SCAN+rVV10 run on FeCoNiGa intermetallic (space group I-4m2, tetragonal), Au dopant on a Co site, 1 out of 8 (remark: doubtful: it includes the strain energy of another functional's geometry) finished: substitution energy E_sub = 0.73 eV
r2SCAN run on magnesium metasilicate post-perovskite, As dopant on a Mg site, 1 out of 6 finished: substitution energy E_sub = 8.19 eV